PbS2Sr (space group P4/mmm) by r²SCAN shifted to the HSE06 gap+SOC => calculated onset above band gap 0.10 eV, onset of direct absorption at 10 per μm 1.79 eV, direct absorption at 589 nm 19 per μm, efficiency of an ideal solar cell 0.5 μm thick by direct absorption 17.9 %
S6Sb2Tl2U (space group P-1) by r²SCAN+rVV10 shifted to the HSE06 gap => calculated onset above band gap 0.17 eV, onset of direct absorption at 10 per μm 3.63 eV, direct absorption at 589 nm 0.00 per μm, efficiency of an ideal solar cell 0.5 μm thick by direct absorption 9.0 %
AgBr6Fe2I2 (space group P-1) by r²SCAN+U+rVV10 shifted to the HSE06 gap => calculated onset above band gap 0.00 eV, onset of direct absorption at 10 per μm 1.10 eV, direct absorption at 589 nm 22 per μm, efficiency of an ideal solar cell 0.5 μm thick by direct absorption 33.0 %
O6RuSbSn (space group P42nm) by r²SCAN shifted to the HSE06 gap => calculated onset above band gap 0.46 eV, onset of direct absorption at 10 per μm 3.22 eV, direct absorption at 589 nm 1.9 per μm, efficiency of an ideal solar cell 0.5 μm thick by direct absorption 18.8 %
Pb2S3Sn (space group Imm2) by r²SCAN+rVV10 shifted to the HSE06 gap => calculated onset above band gap 0.17 eV, onset of direct absorption at 10 per μm 1.46 eV, direct absorption at 589 nm 28 per μm, efficiency of an ideal solar cell 0.5 μm thick by direct absorption 8.3 %
KSe3Tl (space group Cmc21) by r²SCAN+rVV10 shifted to the HSE06 gap => calculated onset above band gap 0.07 eV, onset of direct absorption at 10 per μm 1.78 eV, direct absorption at 589 nm 17 per μm, efficiency of an ideal solar cell 0.5 μm thick by direct absorption 28.8 %
Rb3K3Te2S4 (space group P-62m) by r²SCAN+rVV10 shifted to the HSE06 gap => calculated onset above band gap 1.74 eV, onset of direct absorption at 10 per μm 2.97 eV, direct absorption at 589 nm 0.40 per μm, efficiency of an ideal solar cell 0.5 μm thick by direct absorption 3.7 %
C3Ca3Se (space group P-6m2) by r²SCAN shifted to the HSE06 gap => calculated onset above band gap 0.84 eV, onset of direct absorption at 10 per μm 2.81 eV, direct absorption at 589 nm 0.00 per μm, efficiency of an ideal solar cell 0.5 μm thick by direct absorption 4.9 %
PtRb2Sb2 (space group Cmcm) by r²SCAN+rVV10 shifted to the HSE06 gap => calculated onset above band gap 0.08 eV, onset of direct absorption at 10 per μm 1.34 eV, direct absorption at 589 nm 36 per μm, efficiency of an ideal solar cell 0.5 μm thick by direct absorption 30.5 %
N3PTi (space group C2/c) by r²SCAN shifted to the HSE06 gap => calculated onset above band gap 0.69 eV, onset of direct absorption at 10 per μm 2.67 eV, direct absorption at 589 nm 0.066 per μm, efficiency of an ideal solar cell 0.5 μm thick by direct absorption 11.3 %
RbTl2CuO2 (space group Pnnm) by r²SCAN+rVV10 shifted to the HSE06 gap => calculated onset above band gap 0.19 eV, onset of direct absorption at 10 per μm 2.80 eV, direct absorption at 589 nm 2.2 per μm, efficiency of an ideal solar cell 0.5 μm thick by direct absorption 25.0 %
C14H12FeN2O6 (space group C2/c) by r²SCAN+rVV10 shifted to the HSE06 gap => calculated onset above band gap 0.00 eV, onset of direct absorption at 10 per μm 2.56 eV, direct absorption at 589 nm 0.00 per μm, efficiency of an ideal solar cell 0.5 μm thick by direct absorption 9.7 %